First-principles data

r2SCAN+rVV10 run on Nd2(XeF2)5(AsF6)6 (C2/m) finished: n-type DOS effective mass = 6.2 m_0, effective DOS N_c (T = 300 K) = 3.9e+20 per cm³, energy offset of the second conduction band from the first = 0.21 eV, hole effective mass = 26 m_0, density-of-states mass m_d* for holes = 9.4 m_0, effective density of states at the valence band edge at room temperature = 7.2e+20 per cm³